First-principles data

PBEsol run on RhAsSe (P213) finished: VRH shear modulus G = 89.56 GPa, Hill Young's modulus EH = 224.6 GPa, c11 = 311.7 GPa, c12 = 72.18 GPa, c44 = 73.64 GPa, Poisson's ratio (Voigt–Reuss–Hill average) = 0.254
PET-MAD-S 1.6 (machine-learned potential) run on Sr4Ca3Au2 (C2/m) finished: VRH shear modulus G = 8.41 GPa, Hill Young's modulus EH = 22.08 GPa, Poisson's ratio (Voigt–Reuss–Hill average) = 0.312, polycrystalline longitudinal sound velocity = 2.783 km/s, speed of sound (shear waves, polycrystal) = 1.455 km/s, θD from elastic constants = 141.5 K
PET-OMat-S (machine-learned potential) run on Ru2Ni2Cu (I4/mmm) finished: VRH shear modulus G = 110.0 GPa, Hill Young's modulus EH = 281.6 GPa, c11 = 395.8 GPa, c12 = 97.23 GPa, c13 = 168.4 GPa, c33 = 270.8 GPa
PBEsol run on NaInP (P-1) finished: VRH shear modulus G = 15.76 GPa, Hill Young's modulus EH = 41.00 GPa, Poisson's ratio (Voigt–Reuss–Hill average) = 0.301, polycrystalline longitudinal sound velocity = 3.834 km/s, speed of sound (shear waves, polycrystal) = 2.045 km/s, θD from elastic constants = 233.2 K